First-principles data

NbRu (space group Pmmn) was studied in PBEsol, where its formation energy per atom equals 0.09 eV/atom.
Au2AgCoIn2 (space group C2) was studied in PBEsol (remark: not the ground state), where its formation energy per atom equals 0.08 eV/atom.
NaFeO6I (space group P312) was studied in r2SCAN, where its formation energy per atom equals -1.02 eV/atom.
ilmenite CoVO3 (space group R-3) was studied in LDA (remark: doubtful: it includes the strain energy of another functional's geometry), where its formation energy per atom equals -2.01 eV/atom.
Within SCAN+rVV10, CaCdO2 (space group P3121) is found to have a formation energy per atom of -2.13 eV/atom.
Within rev-vdW-DF2, KRhTe2 (space group P-3m1) is found to have a formation energy per atom of -0.57 eV/atom.
Within r2SCAN, GaAs (space group P63/mmc) is found to have a formation energy per atom of 0.00 eV/atom. Measurements on GaAs (F-43m) find a formation enthalpy of -0.369 eV/atom (298 K).
Within PBEsol, V2CO (space group P4/mmm) (remark: not the ground state) is found to have a formation energy per atom of -1.09 eV/atom.